First-principles data

At the r2SCAN+rVV10 level, NbN(100)/ML HfSe2 shows an unrelaxed interfacial cleavage energy of 1.354 J/m², an interlayer spacing at the contact of 2.718 Å, a contact work function of 3.221 eV and a sheet-induced vacuum level shift of 1.527 eV.
According to r2SCAN+rVV10, Ru(10-11)/ML WS2 has an unrelaxed interfacial cleavage energy of 1.519 J/m², an interlayer spacing at the contact of 2.132 Å, a contact work function of 5.057 eV and a sheet-induced vacuum level shift of -0.424 eV.
At the r2SCAN+rVV10 level, Pt3Sn(111)/ML MoSe2 shows an unrelaxed interfacial cleavage energy of 0.950 J/m², an interlayer spacing at the contact of 2.658 Å, a contact work function of 5.247 eV and a sheet-induced vacuum level shift of -0.626 eV.
According to r2SCAN+rVV10, monolayer GeS on HfN(100) (remark: the sheet didn't stay whole) has an unrelaxed interfacial cleavage energy of 1.967 J/m², an interlayer spacing at the contact of 2.789 Å, a contact work function of 2.281 eV and a sheet-induced vacuum level shift of 1.612 eV.
According to r2SCAN+rVV10, Ru(10-11)/ML MoSSe (S side down) has an unrelaxed interfacial cleavage energy of 1.995 J/m², an interlayer spacing at the contact of 1.957 Å, a contact work function of 5.002 eV and a sheet-induced vacuum level shift of -0.660 eV.
According to r2SCAN+rVV10, Tl(10-10)/ML SnSe has an unrelaxed interfacial cleavage energy of 0.489 J/m², an interlayer spacing at the contact of 2.921 Å, a contact work function of 3.651 eV and a sheet-induced vacuum level shift of 0.212 eV.
At the r2SCAN+rVV10 level, NiSi2(111)/ML BiOBr shows an unrelaxed interfacial cleavage energy of 0.255 J/m², an interlayer spacing at the contact of 3.308 Å, a contact work function of 4.679 eV and a sheet-induced vacuum level shift of -0.045 eV.
At the r2SCAN+rVV10 level, VS2/ML MoSi2N4 shows an unrelaxed interfacial cleavage energy of 0.314 J/m², an interlayer spacing at the contact of 3.266 Å, a contact work function of 5.772 eV and a sheet-induced vacuum level shift of -0.366 eV.
According to r2SCAN+rVV10, TiSe2/ML PbI2 has an unrelaxed interfacial cleavage energy of 0.195 J/m², an interlayer spacing at the contact of 3.537 Å, a contact work function of 5.511 eV and a sheet-induced vacuum level shift of -0.139 eV.
According to r2SCAN+rVV10, ZrSiTe/ML SnSe has an unrelaxed interfacial cleavage energy of 0.347 J/m², an interlayer spacing at the contact of 3.364 Å, a contact work function of 4.897 eV and a sheet-induced vacuum level shift of -0.222 eV.
At the r2SCAN+rVV10 level, CoSi2(110)/ML PtSe2 shows an unrelaxed interfacial cleavage energy of 0.935 J/m², an interlayer spacing at the contact of 2.368 Å, a contact work function of 5.052 eV and a sheet-induced vacuum level shift of -0.121 eV.
According to r2SCAN+rVV10, monolayer GaTe on As(0001) has an unrelaxed interfacial cleavage energy of 0.213 J/m², an interlayer spacing at the contact of 3.776 Å, a contact work function of 4.338 eV and a sheet-induced vacuum level shift of -0.157 eV.